Computed values

Within r2SCAN+rVV10, Na2Se2 in P63/mmc is found to have an average partial charge on sodium by Bader partitioning of 0.85 e and an average partial charge on selenium by Bader partitioning of -0.85 e.
Within DFT-r2SCAN, Sc₈PSe₃S₄ in R3̄m, #166 is found to have an average partial charge on scandium by Bader partitioning of 1.62 e, an average partial charge on phosphorus by Bader partitioning of -1.99 e, an average partial charge on selenium by Bader partitioning of -1.45 e and an average partial charge on sulfur by Bader partitioning of -1.66 e.
PbTlLiO₄ in Imma, #74 was studied in DFT-r2SCAN, where its average partial charge on lithium by Bader partitioning equals 0.92 e, its average partial charge on thallium by Bader partitioning equals 1.57 e, its average partial charge on lead by Bader partitioning equals 2.06 e and its average partial charge on oxygen by Bader partitioning equals -1.14 e.
Sn₃Ir₄ScSr₂ in P4̄m2, #115 was studied in DFT-r2SCAN, where its average partial charge on strontium by Bader partitioning equals 1.41 e, its average partial charge on scandium by Bader partitioning equals 1.55 e, its average partial charge on iridium by Bader partitioning equals -1.38 e and its average partial charge on tin by Bader partitioning equals 0.38 e.
Ni₂Mg in P6₃/mmc, #194 was studied in DFT-r2SCAN, where its average partial charge on magnesium by Bader partitioning equals 1.59 e and its average partial charge on nickel by Bader partitioning equals -0.79 e.
Al₃Au₅ in Cm, #8 was studied in DFT-r2SCAN, where its average partial charge on gold by Bader partitioning equals -1.16 e and its average partial charge on aluminum by Bader partitioning equals 1.94 e.
ZnAu₃Sb₂ in I4/mmm, #139 was studied in DFT-r2SCAN, where its average partial charge on gold by Bader partitioning equals -0.58 e, its average partial charge on zinc by Bader partitioning equals 0.58 e and its average partial charge on antimony by Bader partitioning equals 0.58 e.
Within r2SCAN+rVV10, RhPt₃Se₈ in R3̄m, #166 is found to have an average partial charge on platinum by Bader partitioning of 0.17 e, an average partial charge on rhodium by Bader partitioning of 0.33 e and an average partial charge on selenium by Bader partitioning of -0.10 e.
Ca4Mg in I4/m was studied in DFT-r2SCAN, where its average partial charge on calcium by Bader partitioning equals 0.84 e and its average partial charge on magnesium by Bader partitioning equals -3.37 e.
Within DFT-r2SCAN, rocksalt zirconium(III) nitride is found to have an average partial charge on zirconium by Bader partitioning of 1.98 e and an average partial charge on nitrogen by Bader partitioning of -1.98 e.